Simulation summary

[DFT (r2SCAN)] Mn9Fe11Ge12 (C2/m): bulk modulus = 102 GPa
[hybrid DFT (HSE06)] YbMgHf2S6 (C2/m): calculated least direct gap = 1.27 eV, calculated band gap with spin-orbit coupling = 0.69 eV
[DFT (r2SCAN)] GaTiV2N2 (P63/mmc): net magnetic moment = 0.0 μB per atom
[DFT (LDA)] Ti13Se12S14 (P-3m1): shear modulus = 35 GPa, Young's modulus = 86 GPa